Computed values

DD-RSH-CAM gives a F-for-Se substitution in beta-InSe (remark: further charges may be stable) a (-1/+1) charge transition level above the VBM of 1.10 eV and a (-1/+1) charge transition level below the CBM of 0.44 eV.
r2SCAN gives a complex of a P-for-Si substitution and a C-for-O substitution in quartz (SiO2) (#154) (remark: C_O–P_Si(-1) is lower with its parts further apart) a (-1/0) charge transition level above the VBM of 4.21 eV.
HSE06 gives La on Sr's site in SrCu2GeSe4 (Ama2) (remark: further charges may be stable) a (-1/+1) charge transition level above the VBM of 1.62 eV and a (-1/+1) charge transition level below the CBM of 0.08 eV.
r2SCAN with HSE06 band edges gives a Zn self-interstitial in ilmenite-type TiZnO3 (remark: further charges may be stable) a (0/+2) charge transition level above the VBM of 3.89 eV and a (0/+2) charge transition level below the CBM of 0.88 eV.
PBE0 gives As on Ge's site next to N on O's site in rutile GeO2 (P42/mnm) a (0/+1) charge transition level above the VBM of 1.93 eV.
r2SCAN with HSE06 band edges predicts that Cl on S's site in zinc-blende CdS (F-43m) (remark: further charges may be stable) has a (0/+1) charge transition level above the VBM of 2.08 eV and a (0/+1) charge transition level below the CBM of 0.03 eV. When CdS (P63mc) is measured, the defect level below the conduction band is 33 meV (for Cl, donor, anion site) and the defect level below the conduction band is 32.7 meV (for Cl, donor, S site).
HSE06 gives B on Si's site next to vanadium (V, which isn't a vacancy) on Si's site in 4H-SiC (P63mc) a (-1/0) charge transition level above the VBM of 1.53 eV, a (-1/0) charge transition level below the CBM of 1.61 eV, a (-2/-1) charge transition level above the VBM of 2.47 eV and a (-2/-1) charge transition level below the CBM of 0.67 eV.
r2SCAN+rVV10 with HSE06 band edges predicts that a Li-for-Cd substitution in GaCdSbSe (#160) has a (-1/0) charge transition level above the VBM of 0.03 eV and a (-1/0) charge transition level below the CBM of 0.94 eV.
DD-RSH-CAM gives Ba on Cs's site in CsSbPo2 (P21/c) a (0/+1) charge transition level above the VBM of 0.84 eV and a (0/+1) charge transition level below the CBM of 0.00 eV.
r2SCAN with HSE06 band edges gives a F-for-O substitution in Cu2BaO2 (#141) a (0/+1) charge transition level above the VBM of 1.70 eV, a (0/+1) charge transition level below the CBM of 0.88 eV, a (-1/0) charge transition level above the VBM of 1.94 eV and a (-1/0) charge transition level below the CBM of 0.65 eV.
HSE06 predicts that a Si-for-Al substitution in K2AlF5·H2O (#63) has a (-1/+1) charge transition level above the VBM of 6.93 eV and a (-1/+1) charge transition level below the CBM of 1.42 eV.
HSE06 predicts that an Ag antisite on the K site in AgK2SbS4 (#34) (site 2a: 0 0 0) (remark: further charges may be stable) has a (-2/0) charge transition level above the VBM of 1.93 eV and a (-2/0) charge transition level below the CBM of 0.27 eV.
HSE06 gives a Te antisite on the Hg site in Zn2HgTe3 (#9) (remark: further charges may be stable) a (+1/+2) charge transition level above the VBM of 0.10 eV, a (+1/+2) charge transition level below the CBM of 1.34 eV, a (0/+1) charge transition level above the VBM of 0.36 eV, a (0/+1) charge transition level below the CBM of 1.08 eV, a (-2/0) charge transition level above the VBM of 1.23 eV and a (-2/0) charge transition level below the CBM of 0.21 eV.
HSE06 predicts that a vacant Al site in AlZn2AgTe4 (#121) (remark: further charges may be stable) has a (-1/0) charge transition level above the VBM of 0.70 eV, a (-1/0) charge transition level below the CBM of 1.38 eV, a (-2/-1) charge transition level above the VBM of 0.97 eV, a (-2/-1) charge transition level below the CBM of 1.11 eV, a (-3/-2) charge transition level above the VBM of 1.33 eV and a (-3/-2) charge transition level below the CBM of 0.75 eV.
r2SCAN+rVV10 with HSE06 band edges gives a Zn antisite on the Te site in ZnTe (#186) (Wyckoff position 2b at (1/3, 2/3, 0.22)) a (-2/-1) charge transition level above the VBM of 1.82 eV and a (-2/-1) charge transition level below the CBM of 0.51 eV.
r2SCAN with HSE06 band edges predicts that a vacant Mo site in MoN2 (#194) (remark: further charges may be stable) has a (-2/-1) charge transition level above the VBM of 0.82 eV, a (-2/-1) charge transition level below the CBM of 0.76 eV, a (-3/-2) charge transition level above the VBM of 1.15 eV, a (-3/-2) charge transition level below the CBM of 0.43 eV, a (-4/-3) charge transition level above the VBM of 1.46 eV and a (-4/-3) charge transition level below the CBM of 0.12 eV.
HSE06 gives an Al-for-Mg substitution in LiNbO3-type TiMgO3 (remark: further charges may be stable) a (0/+1) charge transition level above the VBM of 4.20 eV and a (0/+1) charge transition level below the CBM of 0.91 eV.
DD-RSH-CAM predicts that H in an interstitial position in half-Heusler NiScSb has a (0/+1) charge transition level above the VBM of 0.08 eV and a (0/+1) charge transition level below the CBM of 0.03 eV.
r2SCAN+rVV10 with HSE06 band edges gives a Pr-for-Cd substitution in stannite CdCu2GeTe4 (remark: 4f levels left out) a (0/+1) charge transition level above the VBM of 0.67 eV and a (0/+1) charge transition level below the CBM of 0.02 eV.
r2SCAN with HSE06 band edges predicts that a La-for-Ti substitution in rhombohedral TiBaO3 (#160) (remark: further charges may be stable) has a (-1/0) charge transition level above the VBM of 0.55 eV and a (-1/0) charge transition level below the CBM of 3.41 eV.
HSE06 predicts that a vacant O site in Au2Sr4BaO8 (#139) (remark: further charges may be stable) has a (+1/+2) charge transition level above the VBM of 0.16 eV, a (+1/+2) charge transition level below the CBM of 2.86 eV, a (0/+1) charge transition level above the VBM of 1.32 eV and a (0/+1) charge transition level below the CBM of 1.69 eV.
r2SCAN with HSE06 band edges gives a vacant Na site in Cd2Na14O9 (#147) (crystallographic site 2c, frac. coords. [0, 0, 0.25]) (remark: further charges may be stable) a (-1/0) charge transition level above the VBM of 1.38 eV and a (-1/0) charge transition level below the CBM of 1.51 eV.
HSE06 predicts that a F-for-Te substitution in Al2ZnTe4 (#82) has a (-1/+1) charge transition level above the VBM of 1.46 eV and a (-1/+1) charge transition level below the CBM of 0.98 eV.
DD-RSH-CAM gives an O self-interstitial in NdSO5H (#14) (remark: 4f levels left out) a (+1/+2) charge transition level above the VBM of 2.44 eV, a (+1/+2) charge transition level below the CBM of 7.17 eV, a (0/+1) charge transition level above the VBM of 3.58 eV, a (0/+1) charge transition level below the CBM of 6.03 eV, a (-2/0) charge transition level above the VBM of 4.92 eV and a (-2/0) charge transition level below the CBM of 4.69 eV.